Computed values

| compound | symmetry | method | remark | result |
|---|---|---|---|---|
| YNi4Pt | Cmmm | r2SCAN meta-GGA | - | interband ε2 averaged over 800–2500 nm 45 |
| MnFe | Pmmn, no. 59 | r2SCAN meta-GGA | - | net spin moment 0.0 μ_B/atom |
| Rb3SnBr6 | R-3, no. 148 | r²SCAN+rVV10 | - | B/G 1.68; longitudinal sound velocity 2.00 km s⁻¹; transverse sound velocity 1.15 km s⁻¹; Debye velocity 1.28 km s⁻¹; characteristic Debye temperature Θ 113 K; minimum lattice thermal conductivity κ_min 0.21 W m-1 K-1 |
| Sr2ZnBi2 | Ibam, no. 72 | r²SCAN+rVV10 | - | principal EFG component Vzz at the Sr site -1.50 ×10²¹ V/m²; EFG asymmetry (Sr) 0.86; unsigned quadrupole coupling constant (QCC) of Sr 11.0 MHz; highest nuclear quadrupole resonance frequency of strontium 1.73 MHz; principal EFG component Vzz at the Zn site 1.08 ×10²¹ V/m²; EFG asymmetry (Zn) 0.16 |
| Rh2Ga5 | C2/c, no. 15 | r2SCAN meta-GGA | metallic, and in good metals electrons carry most of the heat | B/G 1.92; longitudinal sound velocity 4.80 km s⁻¹; transverse sound velocity 2.66 km s⁻¹; Debye velocity 2.96 km s⁻¹; characteristic Debye temperature Θ 351 K; minimum lattice thermal conductivity κ_min 0.89 W m-1 K-1 |
| Hf4AuC2Bi | P-6m2, no. 187 | r2SCAN meta-GGA | - | K0 152 GPa |
| Ca3ZnGe3 | C2/m, no. 12 | r2SCAN meta-GGA | - | absorptive part of the interband relative permittivity at 0.5 eV 17; absorptive part of the interband relative permittivity at 0.75 eV 14; absorptive part of the interband relative permittivity at 1 eV 12; absorptive part of the interband relative permittivity at 1.25 eV 12; absorptive part of the interband relative permittivity at 1.5 eV 11; absorptive part of the interband relative permittivity at 2 eV 18 |
| C6H16B10 | P-1, no. 2 | r²SCAN+rVV10 | - | E_f -0.1 eV atom⁻¹ |
| Ca6P3N | R-3 | r²SCAN + SOC | - | SOC-corrected r2SCAN band gap 1.73 eV |
| Ba2CaRh | Immm, no. 71 | r²SCAN+rVV10 | - | μ0M 0.018 T; DOS spin polarization at EF 10 % |
| Ca2Au3Zn6 | P-62m, no. 189 | r2SCAN meta-GGA | - | orbital-resolved DOS at EF for Ca 3d (eV⁻¹ per Ca atom) 0.38; orbital-resolved DOS at EF for Au 5d (eV⁻¹ per Au atom) 0.048; orbital-resolved DOS at EF for Zn 3d (eV⁻¹ per Zn atom) 0.005 |
| Mg3InSe4 | P-43m, no. 215 | r²SCAN+rVV10 | - | shortest Mg–Se bond length 2.58 Å; shortest In–Se bond length 2.77 Å |
| Be3(AsO4)2 | C2/c, no. 15 | r2SCAN meta-GGA | - | principal EFG component Vzz at the As site 6.51 ×10²¹ V/m²; EFG asymmetry (As) 0.40; unsigned quadrupole coupling constant (QCC) of As 48.9 MHz; highest nuclear quadrupole resonance frequency of arsenic 25.1 MHz |
| Fe2ZrSi | Fm-3m, no. 225 | r2SCAN meta-GGA | - | ΔE(VB1–VB2) 0.00 eV |
| Tl2MgHfO6 | R3, no. 146 | r2SCAN meta-GGA | - | electron effective mass 0.33 m0 |
| Pd5CuAu6 | Immm | r2SCAN meta-GGA | - | shortest Pd–Au bond length 2.76 Å; shortest Cu–Au bond length 2.78 Å |
| Rh2Te | Pnma, no. 62 | r2SCAN meta-GGA | - | free-carrier plasma energy without interband screening 1.99 eV; minimum unscreened plasma energy over polarizations 1.63 eV; lowest plasmon frequency 21.24 eV; solar absorptance αs (opaque) 46 %; daylight transmission at 10 nm thickness 20 %; width of the energy range where the principal components of Re ε differ in sign 0.00 eV |
| Cu2Fe3PdO8 | R-3m, no. 166 | r²SCAN+U | - | volume 11 A^3/atom |
| NiCu4Zn | C2/m | r2SCAN meta-GGA | - | absorptive part of the interband relative permittivity at 3 eV 7.7; absorptive part of the interband relative permittivity at 5 eV 7.2 |
| Mg2Ag6In | P42/mnm | r2SCAN meta-GGA | - | real part of the relative permittivity at 633 nm -14; imaginary part of the relative permittivity at 633 nm 11 |
| Cs2PbHgF6 | Fm-3m, no. 225 | r2SCAN meta-GGA | - | electron effective mass for density of states calculations 1.6 m0; conduction-band effective DOS at 300 K 4.9e+19 cm^-3; splitting between the lowest and second-lowest conduction bands 2.98 eV; mh* 0.77 m0; DOS effective mass m*_DOS (holes) 2.2 m0; effective density of states in the valence band at 300 K 8.3e+19 cm^-3 |
| Ti6TaIn | R-3m, no. 166 | r2SCAN meta-GGA | - | absorptive part of the interband relative permittivity at 0.5 eV 55; absorptive part of the interband relative permittivity at 0.75 eV 44; absorptive part of the interband relative permittivity at 1 eV 38; absorptive part of the interband relative permittivity at 1.25 eV 29; absorptive part of the interband relative permittivity at 1.5 eV 25; absorptive part of the interband relative permittivity at 2 eV 19 |
| V2Ni9Ag | P4/mmm, no. 123 | r2SCAN meta-GGA | - | V 3d orbital occupancy per atom 3.9; band center ε_3d − EF of occupied V states -2.83 eV; Ni 3d orbital occupancy per atom 8.8; band center ε_3d − EF of occupied Ni states -2.07 eV; Ag 4d orbital occupancy per atom 9.8; band center ε_4d − EF of occupied Ag states -5.23 eV |
| AcRuAsH | P4/nmm, no. 129 | r2SCAN meta-GGA | - | Ac 6d orbital occupancy per atom 2.0; Ac 5f orbital occupancy per atom 0.4; band center ε_5f − EF of occupied Ac states -3.22 eV; Ru 4d orbital occupancy per atom 7.4; band center ε_4d − EF of occupied Ru states -2.57 eV; As 4s orbital occupancy per atom 1.4 |
| Y4ZnInO | Cmcm, no. 63 | r2SCAN meta-GGA | - | Y 4d orbital occupancy per atom 2.0; band center ε_4d − EF of occupied Y states -1.72 eV; Zn 3d orbital occupancy per atom 9.9; band center ε_3d − EF of occupied Zn states -6.85 eV; In 5s orbital occupancy per atom 1.2; band center ε_5s − EF of occupied In states -5.64 eV |
| K2NaAs | P63/mmc | r²SCAN+rVV10 | - | unsigned quadrupole coupling constant (QCC) of Na 5.01 MHz; highest nuclear quadrupole resonance frequency of sodium 2.50 MHz; principal EFG component Vzz at the As site 0.34 ×10²¹ V/m²; EFG asymmetry (As) 0.00; unsigned quadrupole coupling constant (QCC) of As 2.53 MHz; highest nuclear quadrupole resonance frequency of arsenic 1.27 MHz |
| CaY2Se3 | Immm, no. 71 | r2SCAN meta-GGA | - | 400–700 nm absorption cross section per volume of a sphere in water in the small-particle limit 29 μm²/μm³; 700–1350 nm absorption cross section per volume of a sphere in water in the small-particle limit 22 μm²/μm³ |
| La2NiPdZn4 | Amm2, no. 38 | r2SCAN meta-GGA | - | ρλ figure of merit along the worst transport axis 25.7 ×10⁻¹⁶ Ω m² |
| YMg2Au | Cmcm, no. 63 | r2SCAN meta-GGA | - | density of states at the Fermi energy including spin-orbit interaction 0.58 per eV per atom |
| SrAg10Al2 | Fmmm, no. 69 | r2SCAN meta-GGA | - | plasma energy 5.10 eV; RMS Fermi velocity 8.25 ×10⁵ m/s; resistivity–mean free path product (ρλ) 16.3 ×10⁻¹⁶ Ω m²; smallest intraband plasma frequency 4.75 eV; ωp,max 5.30 eV; ρ × λ (best axis) 15.2 ×10⁻¹⁶ Ω m² |
| In3GaO6 | R-3, no. 148 | r2SCAN meta-GGA | - | electron effective mass 0.22 m0 |
| La3Mg2Pt3 | P63/mcm, no. 193 | r2SCAN meta-GGA | - | shortest La–Pt bond length 2.86 Å; closest Mg–Mg contact distance 3.01 Å |